First-principles data

KFeSe2 [I-42d] / r2SCAN+rVV10 / largest atomic moment 3.45 μB / magnetisation 0.00 T / lead of parallel spins over the best other order -446 meV per magnetic atom; vs lab value: KFeSe2 (C2/c): ordered moment 3 μB (for Fe, moment perpendicular to chain)
MnRhPtZn [P4mm] / DFT (r2SCAN) (remark: the magnetic order is undecided) / largest atomic moment 3.95 μB / magnetisation 0.00 T / size of the spin polarisation at Fermi level 0.0 % / lead of parallel spins over the best other order -4 meV per magnetic atom